compound & space group & method & result \\
\hline
RbCr5Te8 & C2/m & r2SCAN+rVV10 & Te 5p electron count per atom (filled states) 4.5; DOS-weighted average of E − E$_F$ over occupied Te 5p states -2.96 eV \\
Ti-Nb-Ga compound TiNbGa & P6$_3$/mmc, No. 194 & r²SCAN & Ga 4p electron count per atom (filled states) 2.5; DOS-weighted average of E − E$_F$ over occupied Ga 4p states -2.56 eV \\
Pr$_3$GeO$_5$(PO$_4$) & P2$_1$/c, No. 14 & r²SCAN & P 3p electron count per atom (filled states) 1.0; centroid of the occupied P 3p PDOS (E$_{VBM}$ = 0) -5.05 eV; O 2p electron count per atom (filled states) 4.9; centroid of the occupied O 2p PDOS (E$_{VBM}$ = 0) -1.92 eV \\
C$_{10}$H$_9$NO$_3$S & P-1, No. 2 & r2SCAN+rVV10 & N 2p electron count per atom (filled states) 3.6; centroid of the occupied N 2p PDOS (E$_{VBM}$ = 0) -4.78 eV; S 3p electron count per atom (filled states) 1.7; centroid of the occupied S 3p PDOS (E$_{VBM}$ = 0) -7.11 eV \\
Cs3VO3Se & P21/m & r2SCAN+rVV10 & Se 4p electron count per atom (filled states) 5.1; centroid of the occupied Se 4p PDOS (E$_{VBM}$ = 0) -0.67 eV \\
Y$_6$InGe$_2$Te$_3$ & C2/m, No. 12 & r2SCAN+rVV10 & Ge 4s electron count per atom (filled states) 1.4; DOS-weighted average of E − E$_F$ over occupied Ge 4s states -7.88 eV; Ge 4p electron count per atom (filled states) 3.3; DOS-weighted average of E − E$_F$ over occupied Ge 4p states -1.46 eV; Te 5s electron count per atom (filled states) 1.6; DOS-weighted average of E − E$_F$ over occupied Te 5s states -11.90 eV \\
Ti3PdIn4 & P4/mmm & r²SCAN & Ti 3d electron count per atom (filled states) 2.9; DOS-weighted average of E − E$_F$ over occupied Ti 3d states -1.22 eV; Pd 4d electron count per atom (filled states) 9.4; DOS-weighted average of E − E$_F$ over occupied Pd 4d states -3.20 eV; In 5s electron count per atom (filled states) 1.1; DOS-weighted average of E − E$_F$ over occupied In 5s states -6.32 eV \\
bismuth tin selenide (Bi$_2$Sn$_2$Se$_5$) & P-3m1, No. 164 & r2SCAN+rVV10 & Bi 6s electron count per atom (filled states) 2.0; centroid of the occupied Bi 6s PDOS (E$_{VBM}$ = 0) -10.79 eV; Bi 6p electron count per atom (filled states) 2.4; Sn 5s electron count per atom (filled states) 1.9; centroid of the occupied Sn 5s PDOS (E$_{VBM}$ = 0) -5.84 eV; Sn 5p electron count per atom (filled states) 1.7 \\
Mg-In-Sn compound Mg$_3$InSn$_4$ & P4/mmm, No. 123 & r²SCAN & In 5s electron count per atom (filled states) 1.5; DOS-weighted average of E − E$_F$ over occupied In 5s states -4.53 eV; In 5p electron count per atom (filled states) 1.9; DOS-weighted average of E − E$_F$ over occupied In 5p states -4.26 eV; Sn 5s electron count per atom (filled states) 1.7; DOS-weighted average of E − E$_F$ over occupied Sn 5s states -6.98 eV \\
Th2Ni17-type Gd$_2$Zn$_{17}$ & - & r²SCAN & Gd 5d electron count per atom (filled states) 3.2; DOS-weighted average of E − E$_F$ over occupied Gd 5d states -2.16 eV; Gd 4f electron count per atom (filled states) 7.0; DOS-weighted average of E − E$_F$ over occupied Gd 4f states -5.49 eV; Zn 3d electron count per atom (filled states) 10; DOS-weighted average of E − E$_F$ over occupied Zn 3d states -7.76 eV \\
C$_{16}$H$_8$F$_6$O$_2$ & P2$_1$/c, No. 14 & r2SCAN+rVV10 & F 2p electron count per atom (filled states) 5.1; centroid of the occupied F 2p PDOS (E$_{VBM}$ = 0) -6.19 eV \\
Cs4Cu2BiAs & Amm2 & r2SCAN+rVV10 & Bi 6p electron count per atom (filled states) 4.6; centroid of the occupied Bi 6p PDOS (E$_{VBM}$ = 0) -1.17 eV; As 4s electron count per atom (filled states) 1.8; centroid of the occupied As 4s PDOS (E$_{VBM}$ = 0) -9.86 eV; As 4p electron count per atom (filled states) 4.6; centroid of the occupied As 4p PDOS (E$_{VBM}$ = 0) -1.52 eV \\
cesium zinc protactinium oxide (Cs$_3$Zn$_2$PaO$_6$) & P-3m1, No. 164 & r²SCAN & Pa 5f electron count per atom (filled states) 1.5; centroid of the occupied Pa 5f PDOS (E$_{VBM}$ = 0) -1.62 eV; O 2p electron count per atom (filled states) 5.0; centroid of the occupied O 2p PDOS (E$_{VBM}$ = 0) -1.83 eV \\
Sr$_2$CaSbO$_6$ & P2$_1$/c, No. 14 & r²SCAN & Sb 5s electron count per atom (filled states) 0.6; DOS-weighted average of E − E$_F$ over occupied Sb 5s states -6.91 eV; Sb 5p electron count per atom (filled states) 1.0; DOS-weighted average of E − E$_F$ over occupied Sb 5p states -3.77 eV; O 2p electron count per atom (filled states) 5.2; DOS-weighted average of E − E$_F$ over occupied O 2p states -1.56 eV \\
barium strontium bismuth oxide (Ba$_2$Sr$_5$Bi$_3$O$_2$) & I4/mmm, No. 139 & r2SCAN+rVV10 & Ba 5p electron count per atom (filled states) 6.0; DOS-weighted average of E − E$_F$ over occupied Ba 5p states -14.84 eV; Bi 6s electron count per atom (filled states) 1.8; DOS-weighted average of E − E$_F$ over occupied Bi 6s states -11.23 eV; Bi 6p electron count per atom (filled states) 4.8; DOS-weighted average of E − E$_F$ over occupied Bi 6p states -2.73 eV \\
K2PbIn2O6 & C2/m & r²SCAN & K 3p electron count per atom (filled states) 6.0; centroid of the occupied K 3p PDOS (E$_{VBM}$ = 0) -11.80 eV; Pb 6s electron count per atom (filled states) 1.0; centroid of the occupied Pb 6s PDOS (E$_{VBM}$ = 0) -6.29 eV; Pb 6p electron count per atom (filled states) 0.9; centroid of the occupied Pb 6p PDOS (E$_{VBM}$ = 0) -2.66 eV \\
magnesium manganese oxide (MgMnO$_2$) & R-3m, No. 166 & r2SCAN+U & Mn 3d electron count per atom (filled states) 5.2; centroid of the occupied Mn 3d PDOS (E$_{VBM}$ = 0) -2.71 eV; O 2p electron count per atom (filled states) 5.4; centroid of the occupied O 2p PDOS (E$_{VBM}$ = 0) -3.74 eV \\
Y-Pd-Cu-Ga compound Y$_2$PdCuGa$_4$ & Amm2, No. 38 & r²SCAN & Ga 4s electron count per atom (filled states) 1.1; DOS-weighted average of E − E$_F$ over occupied Ga 4s states -6.82 eV; Ga 4p electron count per atom (filled states) 2.3; DOS-weighted average of E − E$_F$ over occupied Ga 4p states -3.03 eV \\
Au1 N1 Sc1 Zr2 & P4/mmm, No. 123 & r²SCAN & Sc 3d electron count per atom (filled states) 1.8; DOS-weighted average of E − E$_F$ over occupied Sc 3d states -2.23 eV; Zr 4d electron count per atom (filled states) 2.9; DOS-weighted average of E − E$_F$ over occupied Zr 4d states -2.36 eV; Au 5d electron count per atom (filled states) 9.5; DOS-weighted average of E − E$_F$ over occupied Au 5d states -4.84 eV \\
Cs3Zr2I9 & P63/mmc & r2SCAN+rVV10 & Cs 5p electron count per atom (filled states) 6.0; centroid of the occupied Cs 5p PDOS (E$_{VBM}$ = 0) -9.17 eV; Zr 4d electron count per atom (filled states) 2.9; I 5p electron count per atom (filled states) 5.4; centroid of the occupied I 5p PDOS (E$_{VBM}$ = 0) -3.19 eV \\
La6Ag5Al & Cmmm & r²SCAN & Al 3p electron count per atom (filled states) 2.2; DOS-weighted average of E − E$_F$ over occupied Al 3p states -1.38 eV \\
yttrium nickel phosphide (YNi$_6$P$_4$) & P-6m2, No. 187 & r²SCAN & Y 4d electron count per atom (filled states) 2.5; DOS-weighted average of E − E$_F$ over occupied Y 4d states -4.09 eV; Ni 3d electron count per atom (filled states) 8.9; DOS-weighted average of E − E$_F$ over occupied Ni 3d states -2.65 eV; P 3p electron count per atom (filled states) 3.8; DOS-weighted average of E − E$_F$ over occupied P 3p states -5.44 eV \\
Er(SeO$_3$)Cl & Pnma, No. 62 & r²SCAN & O 2p electron count per atom (filled states) 4.9; centroid of the occupied O 2p PDOS (E$_{VBM}$ = 0) -2.43 eV \\
La3Fe7Al2 & R-3m & r²SCAN & Al 3p electron count per atom (filled states) 2.4; DOS-weighted average of E − E$_F$ over occupied Al 3p states -2.92 eV \\
Mn-Rh compound Mn$_5$Rh$_3$ & Cmmm, No. 65 & r²SCAN & Mn 3d electron count per atom (filled states) 5.5; DOS-weighted average of E − E$_F$ over occupied Mn 3d states -3.23 eV; Rh 4d electron count per atom (filled states) 8.5; DOS-weighted average of E − E$_F$ over occupied Rh 4d states -2.60 eV \\
Sc6Pt5Al & P2/m & r²SCAN & Sc 3d electron count per atom (filled states) 1.8; DOS-weighted average of E − E$_F$ over occupied Sc 3d states -2.73 eV; Pt 5d electron count per atom (filled states) 9.0; DOS-weighted average of E − E$_F$ over occupied Pt 5d states -3.76 eV; Al 3p electron count per atom (filled states) 2.6; DOS-weighted average of E − E$_F$ over occupied Al 3p states -2.76 eV \\
thallium silver protactinium selenide (Tl$_3$Ag$_2$PaSe$_6$) & C2/m, No. 12 & r2SCAN+rVV10 & Pa 5f electron count per atom (filled states) 1.7; DOS-weighted average of E − E$_F$ over occupied Pa 5f states -1.23 eV; Se 4p electron count per atom (filled states) 4.4; DOS-weighted average of E − E$_F$ over occupied Se 4p states -2.43 eV \\
barium palladium aluminum arsenide (Ba$_2$Pd$_6$AlAs) & R-3m, No. 166 & r²SCAN & As 4s electron count per atom (filled states) 1.5; DOS-weighted average of E − E$_F$ over occupied As 4s states -11.74 eV; As 4p electron count per atom (filled states) 3.9; DOS-weighted average of E − E$_F$ over occupied As 4p states -3.47 eV \\
vanadium telluride (V$_3$Te) & Pm-3n, No. 223 & r²SCAN & V 3d electron count per atom (filled states) 4.2; DOS-weighted average of E − E$_F$ over occupied V 3d states -1.85 eV; Te 5s electron count per atom (filled states) 1.5; DOS-weighted average of E − E$_F$ over occupied Te 5s states -13.97 eV; Te 5p electron count per atom (filled states) 4.1; DOS-weighted average of E − E$_F$ over occupied Te 5p states -6.14 eV \\
trihafnium tetranitride & R-3m, No. 166 & r²SCAN & Hf 5d electron count per atom (filled states) 2.0; centroid of the occupied Hf 5d PDOS (E$_{VBM}$ = 0) -4.11 eV; N 2p electron count per atom (filled states) 4.2; centroid of the occupied N 2p PDOS (E$_{VBM}$ = 0) -3.44 eV \\
platinum vanadium sulfide (PtVS$_2$) & R-3m, No. 166 & r²SCAN & Pt 5d electron count per atom (filled states) 8.9; DOS-weighted average of E − E$_F$ over occupied Pt 5d states -2.69 eV; V 3d electron count per atom (filled states) 4.0; DOS-weighted average of E − E$_F$ over occupied V 3d states -2.63 eV; S 3p electron count per atom (filled states) 4.4; DOS-weighted average of E − E$_F$ over occupied S 3p states -4.73 eV \\
lanthanum manganese indium selenide (LaMnInSe$_3$) & Cmcm, No. 63 & r2SCAN+rVV10 & La 5d electron count per atom (filled states) 1.8; La 4f electron count per atom (filled states) 0.2; centroid of the occupied La 4f PDOS (E$_{VBM}$ = 0) -1.46 eV; Mn 3d electron count per atom (filled states) 5.3; centroid of the occupied Mn 3d PDOS (E$_{VBM}$ = 0) -2.99 eV; In 5s electron count per atom (filled states) 1.9 \\